First-principles data

Q: What does r²SCAN give for Al5MoTi4 (space group No. 12)?
A: The density is 4.45 g/cm³, the cohesive energy is 4.64 eV/atom and the states at Fermi level is 0.66 per eV per atom.

Q: What does r²SCAN give for PdS4V2 (space group No. 119)?
A: The largest atomic moment is 1.54 μB, the magnetisation is 0.00 T and the size of the spin polarisation at Fermi level is 0.0 %.

Q: What does r²SCAN give for BiF6Rb (space group No. 225)?
A: The density is 3.08 g/cm³, the energy above competing phases is 34 meV/atom and the cohesive energy is 3.40 eV/atom.

Task: estimate the r²SCAN result for MnNiY (space group No. 11).
Answer: formation energy -0.25 eV per atom

Q: What does r2SCAN+U give for F6NiTc (space group No. 14)?
A: The formation energy is -2.42 eV per atom.

Q: What does r²SCAN give for TiVMn (space group P4/nmm)?
A: The formation energy is -0.08 eV per atom.

Task: estimate the r²SCAN result for Nb2Si2Y (space group No. 139).
Answer: formation energy -0.74 eV per atom

Q: What does r²SCAN give for BGaV2 (space group No. 63)?
A: The calculated band gap is 0.00 eV.

Task: estimate the rev-vdW-DF2 result for I2Pb5S4 (space group No. 166).
Answer: calculated band gap 0.74 eV

Task: estimate the r2SCAN+rVV10 result for F6MnSi (space group No. 148).
Answer: volume 11.4 Å³ per atom

Task: estimate the r2SCAN with spin-orbit coupling, self-consistent result for BaMgMnBi2 (space group P3m1).
Answer: self-consistent anisotropy constant K in r2SCAN 0.14 MJ/m³ and self-consistent anisotropy energy per magnetic atom in r2SCAN 0.149 meV

Q: What does r²SCAN give for the (130) surface of NbNiB (space group Cmcm) (no spin)?
A: The work function is 4.55 eV.

Task: estimate the r2SCAN+rVV10 result for Bi2ILaO4 (space group No. 123).
Answer: bulk modulus 71 GPa

Task: estimate the r²SCAN result for Br3INb (space group No. 2).
Answer: net magnetic moment 0.00 μB per atom

Task: estimate the r2SCANh result for Dy3CuSiSe7 (space group P63).
Answer: density 6.85 g/cm³ and energy above competing phases -10 meV/atom
Experimentally, it has a density of 6.689 g/cm³ (hexagonal, calculated from X-ray cell).

Task: estimate the HSE result for As2Se3 (space group C2/m).
Answer: calculated least direct gap 1.14 eV
Experiment gives As2Se3 (phase not stated) a smallest direct gap of 2.2 eV (single crystal, optical absorption and photoconduction).

Q: What does r2SCAN+U give for Mn2NaO4 (space group No. 59)?
A: The volume is 11.9 Å³ per atom.

Q: What does GGA-PBE give for NaCuF4 (space group P21/c)?
A: The net magnetic moment is 0.00 μB per atom.

Q: What does r2SCAN with spin-orbit coupling give for CuLuPbSe3 (space group No. 63)?
A: The spin splitting at the valence edge in r2SCAN is 0.000 meV, the Rashba coefficient of the valence edge in r2SCAN is 0.00 eV Å, the spin splitting at the conduction edge in r2SCAN is 0.000 meV, the Rashba coefficient of the conduction edge in r2SCAN is 0.00 eV Å and the valley splitting of the valence edge in r2SCAN is 0.000 meV.

Q: What does r2SCAN+rVV10 give for Cl2CuF2K2 (space group No. 64) (remark: the magnetic order is undecided)?
A: The largest atomic moment is 0.69 μB, the magnetisation is 0.09 T and the lead of parallel spins over the best other order is 0.0 meV per magnetic atom.

Q: What does DD-RSH-CAM with spin-orbit coupling give for Ag2GeRaS4 (space group No. 121)?
A: The calculated band gap is 2.27 eV.

Q: What does r2SCAN+rVV10 give for CdO4SbTl3 (space group No. 2)?
A: The volume is 20.4 Å³ per atom.

Task: estimate the r²SCAN result for CHf3MnN3 (space group No. 221).
Answer: density 11.55 g/cm³, energy above competing phases 9 meV/atom, cohesive energy 6.99 eV/atom and states at Fermi level 0.22 per eV per atom

Task: estimate the HSE result for ordered Ba0.5Sr0.5O (space group No. 166).
Answer: calculated least direct gap 3.98 eV